Calculated properties

bare Ag(111), ordered monolayer of the amine C10H6F17N (R-NH2 → RNH2*, R = 1H,1H,2H,2H-perfluorodecyl) by rev-vdW-DF2 (remark: not checked against measurements; a small difference, which magnifies errors) → ΔE per added molecule (2.32 → 2.78 molecules/nm², ΔE < 0 favorable) -1.0 eV, ΔE per added molecule (2.78 → 3.47 molecules/nm², ΔE < 0 favorable) -1.2 eV